The (11-20) face of Sc2N [P63mc, #186] (9.6 Å film) was studied in PET-OMAD-S (machine-learned potential) (remark: doubtful: the cells may differ in a second way, such as a distortion that only some of them made, so their differences needn't come from the stated change), where its surface energy per unit area equals 1.59 J m-2.